With CCSD(T)//ωB97X-D3(BJ), we obtain for the gas-phase protolysis SiH(CH3)3 + HBr → SiHBr(CH3)2 + CH4 a reaction enthalpy at 298 K of -103.8 kJ/mol. With PBE0-D3(BJ)//ωB97X-D3(BJ), we obtain for the gas-phase reaction VOCl₃ + N₂H₄ → VO(NH₂NH)Cl₂ + HCl (remark: the same calculation in ωB97M-V missed its lab check on transition metals' reaction enthalpies) a reaction enthalpy at 298 K of -16.9 kJ/mol. With r²SCAN-D4//ωB97X-D3(BJ), we obtain for the gas-phase oxidative addition of CH₃CH₂I to the acetylacetonate complex Rh(C₂H₄)₂(acac), yielding the iodine-bearing product Rh(C₂H₄)₂(C₂H₅)(acac)I (acac: acetylacetonate) (remark: the same calculation in ωB97M-V missed its lab check on transition metals' reaction enthalpies) a reaction enthalpy at 298 K of -16.1 kJ/mol. Calculations on the gas-phase reaction SiH₂I₂ + (CH₃)₂NNH₂ → SiHI₂NHN(CH₃)₂ + H₂ with r²SCAN-D4//ωB97X-D3(BJ) yield a reaction enthalpy at 298 K of -65.1 kJ/mol. Calculations on the homogeneous gas reaction in which ReCl₅ and SiH₂I₂ swap ligands to yield ReCl₄I and SiH₂ClI with ωB97M-V//ωB97X-D3(BJ) (remark: not checked against measurements; strong spin-orbit coupling is left out) yield a reaction enthalpy at 298 K of -26.8 kJ/mol, a Gibbs energy of reaction at 100 °C and 1 bar of -31.7 kJ/mol, a Gibbs energy of reaction at 200 °C and 1 bar of -32.9 kJ/mol, a Gibbs energy of reaction at 300 °C and 1 bar of -34.1 kJ/mol and a Gibbs energy of reaction at 400 °C and 1 bar of -35.3 kJ/mol. With ωB97M-V//ωB97X-D3(BJ), we obtain for the gas-phase reaction of Pt(CH₃)₂(CO)₂ with CH₄ giving the oxidative-addition product PtH(CH₃)₃(CO)₂ (remark: this method missed its lab check on transition metals' reaction enthalpies; the path may end in a higher isomer of the product) a reaction enthalpy at 298 K of 141.9 kJ/mol, a Gibbs energy of reaction at 100 °C and 1 bar of 195.3 kJ/mol, a Gibbs energy of reaction at 200 °C and 1 bar of 209.8 kJ/mol, a Gibbs energy of reaction at 300 °C and 1 bar of 224.1 kJ/mol and a Gibbs energy of reaction at 400 °C and 1 bar of 238.2 kJ/mol. With PW6B95-D3(BJ)//ωB97X-D3(BJ), we obtain for the gas-phase reaction SiF₄ + H₂O₂ → SiF₃OOH + HF a reaction enthalpy at 298 K of 52.8 kJ/mol. With CCSD(T)//ωB97X-D3(BJ), we obtain for gas-phase abstraction from SiCl(CH₃)₃ by GeH₃ to form Si(CH₃)₃ and GeH₃Cl a reaction enthalpy at 298 K of 84.6 kJ/mol.